Crystal, Symmetry, Case, Functional, Total spin-up minus spin-down population of the Mg atoms [electrons], Total spin-up minus spin-down population of the Na atoms [electrons], Total spin-up minus spin-down population of the O atoms [electrons]
MgO, Fm-3m, "Na on Mg's site next to a vacancy of O, charge 0, spin 1/2, about C4v symmetry", DD-PBE0 on HSE06 geometries, 0.67, 0.11, 0.22